Crystal  System  Functional  Remark  Result
SiGe (F-43m) with a substitutional selenium concentration of 1.5×10²¹ cm⁻³ (6.25% of the silicon sublattice)  non-SOC calculation, atomically ordered alloy, regular array of charge-neutral dopants, local symmetry -43m, undoped lattice constants from r2SCAN  r2SCAN  not checked against measurements; its carriers are neither clearly free nor bound  energy of the conduction valley at L relative to the band edge (undoped host) 0.421 eV
ZnTe (F-43m) with Cl on 1.56% of the Te sites (2.8×10²⁰ cm⁻³)  periodic array of neutral dopants, at the undoped r2SCAN+rVV10 lattice, no spin-orbit coupling  LAK on r2SCAN geometries  not checked against measurements  energy of the conduction valley at L relative to the band edge (undoped host) 0.255 eV
GaP (F-43m) with Cd on 6.25% of the Ga sites (1.5×10²¹ cm⁻³)  periodic array of neutral dopants, at the undoped r2SCAN lattice, no spin-orbit coupling  LAK on r2SCAN geometries  not checked against measurements  energy of the conduction valley at L relative to the band edge (undoped host) 0.234 eV; change on doping in the energy of the conduction valley at L relative to the band edge -0.059 eV; energy of the conduction valley at Γ relative to the band edge (undoped host) 0.657 eV; change on doping in the energy of the conduction valley at Γ relative to the band edge -0.026 eV
As-site-doped GaAs (F-43m) with 6.9×10²⁰ Sn atoms per cm³ (3.12% of that sublattice)  neutral dopants arranged periodically, fixed undoped r2SCAN cell, without spin-orbit interaction  LAK on r2SCAN geometries  not checked against measurements  energy of the conduction valley at L relative to the band edge (undoped host) 0.269 eV; change on doping in the energy of the conduction valley at L relative to the band edge 0.001 eV
Sb-site-doped GaSb (F-43m) with 2.7×10²⁰ Te atoms per cm³ (1.56% of that sublattice)  neutral dopants in a periodic supercell, lattice constants fixed at the undoped r2SCAN+rVV10 values, without SOC  LAK on r2SCAN geometries  not checked against measurements  energy of the conduction valley at L relative to the band edge (undoped host) 0.129 eV; change on doping in the energy of the conduction valley at L relative to the band edge 0.043 eV; energy of the conduction valley at 0.81 of the way from Γ to X relative to the band edge (undoped host) 0.464 eV; change on doping in the energy of the conduction valley at 0.81 of the way from Γ to X relative to the band edge 0.039 eV
Ga-site-doped GaAs (F-43m) with 3.4×10²⁰ Hg atoms per cm³ (1.56% of that sublattice)  neutral dopants arranged periodically, fixed undoped r2SCAN cell, without spin-orbit interaction  LAK on r2SCAN geometries  not checked against measurements  energy of the conduction valley at L relative to the band edge (undoped host) 0.271 eV; change on doping in the energy of the conduction valley at L relative to the band edge 0.007 eV
Ga-site-doped GaAs (F-43m) with 6.9×10²⁰ Pb atoms per cm³ (3.12% of that sublattice)  neutral dopants arranged periodically, fixed undoped r2SCAN cell, without spin-orbit interaction  TASK on r2SCAN geometries  not checked against measurements  energy of the conduction valley at L relative to the band edge (undoped host) 0.337 eV
SiGe (F-43m) with a substitutional beryllium concentration of 1.5×10²¹ cm⁻³ (6.25% of the silicon sublattice)  ordered alloy, periodically repeated neutral dopants, lattice constants fixed at the undoped r2SCAN values, no SOC  HSE06 on r2SCAN geometries  not checked against measurements  energy of the conduction valley at L relative to the band edge (undoped host) 0.426 eV; change on doping in the energy of the conduction valley at L relative to the band edge 0.041 eV